Computed values

acetylacetonate loss Ir(acac)(CO)<sub>2</sub>* → Ir(CO)<sub>2</sub>* + acac* over Ir(211) carrying a preadsorbed O layer of 7.7 per nm² (1.82 nm² cell, acac: acetylacetonate) was studied in rev-vdW-DF2, where its stretched Ir-O bond length in the TS geometry (bond breaking) equals 2.73 angstrom, its magnitude of the imaginary vibrational wavenumber at the saddle point, slab kept rigid equals 130 cm^-1, its net Bader charge of the adsorbate at the transition state equals -0.05 e and its ZPE(TS) − ZPE(reactant state) equals -0.04 eV.